DFT results

CsSrCl3 (space group Cmcm) was studied in DFT (PBEsol), where its lattice constant a equals 4.301 Å, its lattice constant b equals 14.26 Å, its lattice constant c equals 10.77 Å, its density equals 3.285 g/cm³, its mean distance to the nearest neighbour equals 2.970 Å and its shortest distance from Cl to its first shell of neighbours equals 2.834 Å.